Simulation summary

## Ba2PbB6O12 [R-3], neutral O vacancy (next to 2 B), 42-atom cell
DD-PBE0 results
calculated maximum gap around the Fermi energy: 6.287 eV
calculated highest occupied to lowest unoccupied eigenvalue gap: 6.287 eV

## InAl4P2As3 [I-4m2], Ti substituting for In, 1 in 5
DFT (PBEsol) results
total spin moment per cell: 1 μ_B
highest spin moment of any atom: 0.751 μ_B

## triclinic KHSe3 [No. 2]
DFT (PBEsol) results
calculated E_g^dir: 0.922 eV

## Ta5Nb3C8 [R-3m]
rMS-RPBEl results
N(E) within ~0.4 eV of E_F: 0.329 states/eV per atom